Computed values

Crystal; Case; Functional; Remark; ¹⁷O QCC (C_Q) [MHz]; Asymmetry parameter η of the electric field gradient tensor
amorphous In-Ga-O with In:Ga = 1:2; "O atom (bonded to 3 Ga; 2.59 Å from the defect) at interstitial H (charge +1; as a hydroxyl; nearest metals Ga at 2.3 Å, Ga at 2.7 Å, In at 2.7 Å, Ga at 2.8 Å and Ga at 2.9 Å)"; r2SCAN; "such values missed their lab check; a learned potential made the glass; includes a lasting rearrangement of the glass"; 4.27; 0.07